DFT results

| Formula | Space group | System | Functional | Theoretical bandgap [eV] |
|---|---|---|---|---|
| Ca5 O6 Sr1 | C2/m | -1% biaxial strain parallel to (001) | HISS | 6.0 |